First-principles data

| crystal | space group | case | theory | remark | result | measured |
|---|---|---|---|---|---|---|
| molybdenum tetraphosphide | C2/m, monoclinic | - | r2SCAN | - | volume 16.3 Å³/atom | - |
| CsRbAgSb | Ama2, orthorhombic | (001) in-plane biaxial strain of +1.5% | PBEsol | - | volume 39.4 Å³/atom | - |
| cubic aluminum nitride | F-43m, cubic | - | DD-r2SCANH | - | theoretical band gap 5.59 eV | band gap 5.34 eV (zinc blende, indirect) |
| HfZrSn2O8 | C2 | - | PBEsol | - | longitudinal speed of sound in a polycrystal 6.359 km/s; transverse speed of sound in a polycrystal 3.306 km/s; elastic Debye temperature 490.3 K | - |
| Cs3KRb2Au3F3 | Cm, monoclinic | - | PBEsol | - | shear modulus (Hill average) 5.14 GPa; Young's modulus (Hill average) 13.86 GPa; Poisson's ratio (Hill average) 0.347; longitudinal speed of sound in a polycrystal 1.975 km/s; transverse speed of sound in a polycrystal 0.955 km/s | - |
| Sc2InYN4 | P2/m, monoclinic | - | PBEsol | - | formation energy -1.40 eV/atom | - |
| Ti2NP | P63/mmc, hexagonal | - | LDA | - | formation energy -1.74 eV/atom | - |
| CaAgCdSi2 | I-4m2, tetragonal | - | HISS | - | lowest optical phonon at the zone centre (negative if imaginary) 85.06 cm⁻¹ | - |
| tellurium trioxide | Pnna, orthorhombic | - | PBEsol | - | mean electronic relative permittivity 4.239; long-wavelength refractive index (mean over directions) 2.059 | - |
| AgGaAl5 | P4/mmm, tetragonal | - | LDA | doubtful | density of states within about 0.2 eV of the Fermi level 0.372 states/eV per atom | - |
| GeSi5 | Imm2, orthorhombic | +3% uniaxial deformation along [001] | HSE06 | - | theoretical smallest direct gap 1.758 eV | - |
| dititanium carbide | Cmcm, orthorhombic | - | r2SCAN | - | volume 13.1 Å³/atom | - |
| HgMg3Se4 | P-43m | - | PBEsol | - | lowest optical phonon at the zone centre (negative if imaginary) 38.39 cm⁻¹; mean electronic relative permittivity 6.112; long-wavelength refractive index (mean over directions) 2.472; birefringence (extraordinary less ordinary index) 0.000 | - |
| Lu2NiZn | Fm-3m, cubic | - | PET-OMat-S (machine-learned potential) | - | shear modulus (Hill average) 30.82 GPa; Young's modulus (Hill average) 82.26 GPa; elastic constant C11 124.3 GPa; elastic constant C12 62.10 GPa; elastic constant C44 30.64 GPa; Poisson's ratio (Hill average) 0.335 | - |
| NbIrAgAl | F-43m, cubic | - | HISS | doubtful | theoretical smallest direct gap 1.468 eV | - |
| SrCa3S4 | P4/mmm, tetragonal | -1.5% uniaxial deformation along [110] | r2SCAN | - | volume 24.0 Å³/atom | - |
| TlGaF6 | R-3 | - | SevenNet-0 (machine-learned potential) | - | volume 14.7 Å³/atom | - |
| VMnIrNi | Pmmm | -2% uniaxial strain along [100] | PBEsol+SOC | doubtful | magnetic moment 0.43 μB/atom | - |
| Ga5N4As | I-4m2, tetragonal | lattice parameters set to Al5N4As values | PBEsol | without LO-TO splitting | highest zone-center phonon 674 cm-1 | - |
| TaCo2In | Fm-3m, cubic | lattice parameters set to TaRu2In values | r2SCAN | - | magnetic moment 0.50 μB/atom | - |
| theta-aluminum oxide | C2/m, monoclinic | (001) in-plane biaxial strain of -1% | PBEsol | - | energy relative to the unstrained cell 2.231 meV/atom; mean in-plane stress, positive in tension -3.781 GPa | - |
| LiIn3P2Se2 | P-4m2, tetragonal | - | HSEsol | - | theoretical band gap 1.62 eV | - |
| Cs3SbTe3 | R3m | - | GW (G0W0 from r2SCAN) | - | theoretical smallest direct gap 2.445 eV | - |
| Ca4Cu3AuGa2 | Cm, monoclinic | (001) in-plane biaxial strain of -1% | PBEsol | - | volume 20.3 Å³/atom | - |
| YIrAl | P-62m | - | TM | - | density of states within about 0.2 eV of the Fermi level 0.755 states/eV per atom | - |
| MgHgS2 | R3m, rhombohedral | - | TASK | - | hole mass (harmonic mean over directions) 0.474 m_e | - |
| PtCu2Al | P4/mmm, tetragonal | - | r2SCAN+rVV10 | - | theoretical band gap 0.00 eV | - |
| Ti2MoPd | P4/mmm, tetragonal | - | PBEsol | - | formation energy -0.44 eV/atom | - |
| MgHg4Se2Te3 | I-4m2 | - | PET-MAD-S 1.6 (machine-learned potential) | - | shear modulus (Hill average) 10.97 GPa; Young's modulus (Hill average) 30.19 GPa; elastic constant C11 60.96 GPa; elastic constant C12 24.18 GPa; elastic constant C13 36.92 GPa; elastic constant C33 48.34 GPa | - |
| Bi4Se3O4 | Amm2, orthorhombic | (010) in-plane biaxial strain of -3.6%, no out-of-plane cell relaxation | r2SCAN | without LO-TO splitting | highest zone-center phonon 440 cm-1 | - |
| CsZnAs | P63/mmc, hexagonal | - | vdW-DF-cx | - | lowest optical phonon at the zone centre (negative if imaginary) 40.41 cm⁻¹ | - |
| VAu3 | P4/nmm, tetragonal | - | MS0 | doubtful: it relaxed to a cell whose proportions differ from the given one's by over 8% | density of states within about 0.2 eV of the Fermi level 0.817 states/eV per atom | - |